ωB97X-D3(BJ) predicts that the product complex of the gas-phase ligand exchange Ti(CH<sub>3</sub>)Cl<sub>3</sub> + Al(N(CH<sub>3</sub>)<sub>2</sub>)3 → Ti(N(CH<sub>3</sub>)<sub>2</sub>)(CH<sub>3</sub>)Cl<sub>2</sub> + Al(N(CH<sub>3</sub>)<sub>2</sub>)2Cl (singlet state) has an Al-Cl bond distance (bond that forms during the reaction) of 2.14 angstrom and a Mayer bond index of the Al-Cl bond that the reaction creates of 1.12.

ωB97X-D3(BJ) gives the product complex of the gas-phase ligand exchange ReCl5 + AlI3 → ReCl4I + AlClI2 (triplet) an Al-Cl bond distance (bond that forms during the reaction) of 2.24 angstrom and a Mayer bond index of the Al-Cl bond that the reaction creates of 0.75.

ωB97X-D3(BJ) predicts that the product complex of the gas-phase ligand exchange MoH3Cl2 + AlH3 → MoH4Cl + AlH2Cl (doublet) has an Al-Cl bond distance (bond that forms during the reaction) of 2.11 angstrom and a Mayer bond index of the Al-Cl bond that the reaction creates of 1.16.